{"formula": "Cu2NiSn", "sg": "Pm", "case": "+1.5% shear deformation between [001] and [010]", "xc": "DFT (LDA)", "nearest-neighbor distance averaged over all atoms [angstrom]": 2.545, "d_min(Ni–first shell) [angstrom]": 2.522, "distance from Ni to its farthest first-shell neighbor [angstrom]": 2.802}